Computed values

DFT (r2SCAN) gives Hg<sub>3</sub>Cd<sub>2</sub>Te<sub>5</sub> (mercury cadmium telluride) in R-3m, No. 166 (remark: doubtful: the k-mesh, or the interpolation on it, may be too coarse) a density of states within about 0.2 eV of the Fermi energy of 0.482 states/eV per atom.